Simulation summary

Calculations on a Zn atom (bonded to 4 O and 1 H; to 4 O without the defect; 1.84 Å from the defect) at an O vacancy with one H 3.7 Å away (charge -1; as H on metal; the missing O was bonded to 1 Ga and 3 Zn; the metals nearest to the vacant site are Ga at 1.3 Å, Ga at 1.7 Å, Zn at 2.3 Å, Zn at 3.3 Å and Zn at 3.4 Å) in amorphous mixed oxide of indium, gallium and zinc in the atomic proportions 1:3:6 with r²SCAN (remark: such values missed their lab check; a learned potential made the glass; metals trap two of the electrons, and in HSE06 such forms are almost never as stable as charge +1) yield a ⁶⁷Zn NMR quadrupolar coupling parameter C_Q of 23.5 MHz and a quadrupole asymmetry parameter η of 0.18. With HSE06 on r²SCAN geometries, we obtain for a Zn atom (neighbours O at 1.88, 2.00 and 2.08 Å; H at 1.62 Å; nearest metal In at 2.82 Å; 1.62 Å from the defect) at interstitial H (charge -1; as H on metal; nearest metals Zn at 1.6 Å, In at 1.9 Å, Zn at 2.4 Å, Zn at 2.5 Å and Ga at 2.9 Å) in amorphous mixed oxide of indium, gallium and zinc in the atomic proportions 2:1:3 (remark: such values missed their lab check; a learned potential made the glass; usually not the lowest form at this charge) a ⁶⁷Zn NMR quadrupolar coupling parameter C_Q of -29.0 MHz and a quadrupole asymmetry parameter η of 0.20. With LAK on r²SCAN geometries, we obtain for a Zn atom (bonded to 4 O; 3.84 Å from the defect) at interstitial H (charge -1; as a hydroxyl; nearest metals Zn at 2.4 Å, Zn at 2.6 Å, Zn at 2.7 Å, Zn at 2.9 Å and Zn at 3.0 Å) in amorphous In-Zn oxide (In:Zn = 1:5) (remark: such values missed their lab check; a learned potential made the glass; it may ionize in a larger cell; metals trap two of the electrons, and in HSE06 such forms are almost never as stable as charge +1) a ⁶⁷Zn NMR quadrupolar coupling parameter C_Q of -21.4 MHz. With r²SCAN with semicore states, we obtain for a Zn atom (bonded to 4 O at 1.92 to 1.98 Å) in Ga-Zn-O in the amorphous phase (Ga:Zn at. ratio 1:5) (defect-free, quenched sample 4) (remark: such values missed their lab check; a learned potential made the glass) a ⁶⁷Zn NMR quadrupolar coupling parameter C_Q of -9.2 MHz. Calculations on a Zn atom (bonded to 4 O; 3.65 Å from the defect) at interstitial H (charge -1; as a hydroxyl; nearest metals Zn at 2.4 Å, Zn at 2.4 Å, Zn at 2.4 Å, Zn at 2.7 Å and Ga at 2.9 Å) in amorphous Ga-Zn oxide (Ga:Zn = 1:2) with HSE06 on r²SCAN geometries (remark: such values missed their lab check; a learned potential made the glass; it may ionize in a larger cell; metals trap two of the electrons, and in HSE06 such forms are almost never as stable as charge +1; includes a lasting rearrangement of the glass) yield a ⁶⁷Zn NMR quadrupolar coupling parameter C_Q of 30.5 MHz. Calculations on a Zn atom (bonded to 5 O; to 4 O without the defect; 2.81 Å from the defect) at interstitial H (charge -1; as H on metal; nearest metals Ga at 1.6 Å, Ga at 2.7 Å, Zn at 2.8 Å, Zn at 3.0 Å and Ga at 3.0 Å) in Ga-Zn-O in the amorphous phase (Ga:Zn at. ratio 2:1) with r²SCAN (remark: such values missed their lab check; a learned potential made the glass; usually not the lowest form at this charge; includes a lasting rearrangement of the glass) yield a ⁶⁷Zn NMR quadrupolar coupling parameter C_Q of 27.1 MHz and a quadrupole asymmetry parameter η of 0.69. With HSE06 on r²SCAN geometries, we obtain for a Zn atom (neighbours O at 1.91, 1.97 and 2.01 Å; H at 1.71 Å; nearest metal Zn at 2.71 Å; 1.71 Å from the defect) at an O vacancy holding one H (charge +1; as H on metal; the missing O was bonded to 1 In, 1 Ga and 2 Zn; nearest metals Zn at 1.9 Å, Zn at 1.9 Å, In at 2.2 Å, Ga at 2.5 Å and Ga at 3.6 Å) in amorphous In-Ga-Zn oxide (In:Ga:Zn = 1:4:1) (remark: such values missed their lab check; a learned potential made the glass; the sign means little, as η is near 1) a ⁶⁷Zn NMR quadrupolar coupling parameter C_Q of -17.7 MHz and a quadrupole asymmetry parameter η of 0.90. Calculations on a Zn atom (bonded to 4 O; 3.60 Å from the defect) at an O vacancy (charge 0; the missing O was bonded to 2 Ga and 2 Zn; nearest metals Zn at 1.5 Å, Ga at 1.5 Å, Zn at 2.3 Å, Ga at 2.3 Å and Ga at 3.5 Å) in amorphous mixed oxide of indium, gallium and zinc in the atomic proportions 1:3:2 with HSE06 on r²SCAN geometries (remark: such values missed their lab check; a learned potential made the glass; the sign means little, as η is near 1) yield a ⁶⁷Zn NMR quadrupolar coupling parameter C_Q of -18.7 MHz.